{"compound": "Ru(0001)-p(2×2)-O (θ = 1/4, hcp sites)", "system": "intact adsorbed Si(OEt)4, coverage = 0.99/nm2", "method": "r²SCAN on r²SCAN+rVV10 geometries", "electron work function (EWF) with adsorbate [eV]": 3.50}